Simulation summary

amorphous InGaZnO4, Ga atom (bonded to 4 O; 3.13 Å from the defect) at interstitial H (charge -1; as H on metal; nearest metals Ga at 1.6 Å, Ga at 2.6 Å, In at 2.7 Å, Zn at 2.9 Å and Ga at 3.0 Å) by HSE06 on r2SCAN geometries (remark: such values missed their lab check; a learned potential made the glass; usually not the lowest form at this charge) -> ⁷¹Ga quadrupole coupling constant (C_Q) 21.3 MHz
a-InGaZnO (In:Ga:Zn = 2:1:1), Ga atom (bonded to 4 O; to 5 O without the defect; 2.44 Å from the defect) at an O vacancy (charge 0; the missing O was bonded to 2 In, 1 Ga and 1 Zn; nearest metals Zn at 1.4 Å, In at 2.3 Å, In at 2.4 Å, Ga at 2.4 Å and Zn at 3.5 Å) by HSE06 on r2SCAN geometries (remark: such values missed their lab check; a learned potential made the glass; it may ionize in a larger cell) -> ⁷¹Ga quadrupole coupling constant (C_Q) 22.3 MHz
indium gallium oxide (amorphous, 1 In per 2 Ga), Ga atom (bonded to 6 O; to 5 O without the defect; 3.92 Å from the defect) at interstitial H (charge -1; as a hydroxyl; nearest metals Ga at 2.5 Å, In at 2.6 Å, Ga at 2.7 Å, In at 2.7 Å and In at 3.5 Å) by HSE06 on r2SCAN geometries (remark: such values missed their lab check; a learned potential made the glass; metals trap two of the electrons, and in HSE06 such forms are almost never as stable as charge +1; includes a lasting rearrangement of the glass) -> ⁷¹Ga quadrupole coupling constant (C_Q) 17.0 MHz
a-InGaZnO (In:Ga:Zn = 1:2:1), Ga atom (bonded to 4 O at 1.83 to 1.91 Å) (the higher in coupling of 2 such), quenched sample no. 3, free of defects by r2SCAN with semicore states (remark: such values missed their lab check; a learned potential made the glass) -> ⁷¹Ga quadrupole coupling constant (C_Q) 24.2 MHz